## NiPd₂Pt₂(001) slab (No. 123)
r²SCAN results
surface energy per unit area: 1.8 J/m²

## Li₇O₃F (No. 164)
r²SCAN results
self-trapping energy EST of a hole: 1.00 eV
ε_STH − ε_VBM: 2.57 eV

## TiTe (No. 194)
r2SCAN+rVV10 results
total magnetic moment per atom: 0.0 μB per atom

## NaCu3Ti4O12 (P-1)
r²SCAN results
total magnetic moment per atom: 0.0 μB per atom

## LuZr2TaPbC3 (P63mc)
r²SCAN results
total magnetic moment per atom: 0.0 μB per atom

## TiNbC₂ (No. 141)
r²SCAN results
ρ: 6.38 g/cm^3
signed distance to the hull of all other phases (positive above): -7 meV/atom
cohesive energy (E_coh): 7.42 eV/atom
DOS(EF): 0.26 per eV per atom

## Ni₆PtGe (No. 225)
r²SCAN results
enthalpy of formation: -0.1 eV/atom

## ordered In₁.₅Ga₀.₅Se₀.₅S₂.₅ (No. 156)
r²SCAN results
enthalpy of formation: -0.7 eV/atom

## Ba5BeB2N6 (I4/mmm)
HSE06 with spin-orbit coupling results
difference between the direct and fundamental band gaps (HSE06+SOC): 0.57 eV
HSE06 band gap reduction due to spin-orbit coupling: 0.01 eV

## KY₄Ge₅ (No. 63)
PBEsol results
shear modulus μ: 36 GPa
tensile modulus: 86 GPa

## Ni₁₅VSi₈O₃₂(001) slab (No. 8)
r2SCAN+U results
surface energy per unit area: 1.1 J/m²

## YRhTe (No. 216)
HSE06 results
theoretical smallest direct band-gap energy Eg,dir: 0.97 eV

## MgTiMo(PO₄)₃ (No. 161)
r2SCAN+U+rVV10 results
theoretical VBM–CBM gap: 1.3 eV

## LuV₂O₆ (No. 2)
r2SCAN+U results
ρ: 5.89 g/cm^3
signed distance to the hull of all other phases (positive above): 65 meV/atom

## MgWN2 (P63/mmc)
TASK results
theoretical Eg^dir − Eg (TASK): 0.76 eV

## NiPt₂GaSb₂(101̄0) slab (No. 194)
r²SCAN results
hydrogen adsorption energy calculated with the r²SCAN functional: -0.41 eV